First-principles data

4H-ZnS (P63mc), +1.5% biaxial strain in the (0001) plane, other dimensions held by DFT-PBEsol => electron effective mass 0.16 electron masses; vs experimental value: unstrained ZnS (phase not stated): electron mass 0.27 m_e
barium stannate (I4/m) by DFT (r2SCAN) => electron effective mass 0.39 electron masses; vs experimental value: BaSnO3 (cubic perovskite, Pm-3m): electron mass 0.36 m_e (film, 7.6e+20 carriers per cm³, heavily n-type doped, nonparabolic band)
AuScCl4 (C2/m) by DFT (LDA) (remark: doubtful) => electron effective mass 1.13 electron masses
YAlO3 (Imma), -0.75% uniaxial strain along [100] by DFT (r2SCAN) => electron effective mass 0.78 electron masses
ordered Sn0.5Ge0.5O2 (Pnc2) by vdW-DF-cx => electron effective mass 0.19 electron masses
β-silicon nitride, at 5 GPa by DFT (r2SCAN) => electron effective mass 0.49 electron masses; vs experimental value: Si3N4 (amorphous): electron mass 0.5 m_e (film, approximate value)
ordered In0.25Ga0.75Te (P3m1) by PBE+D3(BJ) (remark: doubtful: the gap is so narrow that the bands may be inverted) => electron effective mass 0.29 electron masses
rhombohedral bismuth ferrite, -0.75% biaxial strain in the (0001) plane by DFT-PBEsol (remark: doubtful) => electron effective mass 4.83 electron masses
ZnTiNiO4 (Imma) by DFT-PBEsol => electron effective mass 1.02 electron masses
S3Se3Sn8Te2 (Pm) by DFT (LDA) => electron effective mass 0.19 electron masses
Zn3STe2 (C222), +2.4% biaxial strain in the (001) plane by AM05 => electron effective mass 0.10 electron masses
ordered Hg0.5Zn0.5S (P63mc) by WC => electron effective mass 0.05 electron masses
Al2LaLuO6 (R32) by DFT-PBE => electron effective mass 1.69 electron masses
MgO4SnZn2 (Cm), +3% uniaxial strain along [001] by rev-vdW-DF2 => electron effective mass 0.24 electron masses
TaNbO5 (Pm), +1.5% uniaxial strain along [001] by vdW-DF-cx (remark: doubtful) => electron effective mass 0.60 electron masses
cubic perovskite cesium cadmium fluoride (Pm-3m), -2.4% biaxial strain in the (001) plane by DFT (LDA) => electron effective mass 0.38 electron masses
ordered Ga0.5Al0.5P (P3m1), +0.8% uniaxial strain along [0001] by DFT-PBE => electron effective mass 0.29 electron masses
NaOSbSe (R3m) by WC => electron effective mass 0.30 electron masses
CsLiZnF4 (P4/mmm) by r²SCAN+rVV10 => electron effective mass 0.55 electron masses
marcasite-type ruthenium diphosphide by DFT-PBE => electron effective mass 0.66 electron masses
Cu2GeO2 (C2/c) by DFT (r2SCAN) => electron effective mass 0.46 electron masses
cubic rubidium lead iodide by RPBE => electron effective mass 0.20 electron masses
BiCl4K, nanosheet by DFT (r2SCAN) (remark: doubtful) => electron effective mass 0.63 electron masses
ScTaO4 (Cmc21) by SCAN => electron effective mass 2.04 electron masses
orthorhombic GeS (Pnma) by GLLB-SC => electron effective mass 0.28 electron masses
ordered AlAs0.5Sb0.5 (R3m) by mBJ => electron effective mass 0.15 electron masses
aluminum nitride (P63/mmc) by MS2 => electron effective mass 0.30 electron masses
GeSi3O8 (C2/m), +0.75% biaxial strain in the (100) plane by DFT-PBEsol => electron effective mass 0.43 electron masses
ordered GeSe0.5Te0.5, nanosheet, +3% biaxial strain in its plane by GLLB-SC => electron effective mass 0.25 electron masses
BaCdFeH6 (F-43m) by DFT-PBE (remark: doubtful) => electron effective mass 1.40 electron masses
Al2GaInO6 (Cm), +1.5% uniaxial strain along [001] by GLLB-SC => electron effective mass 0.36 electron masses
LuTaO4 (I-4m2) by DFT (r2SCAN) (remark: doubtful) => electron effective mass 0.52 electron masses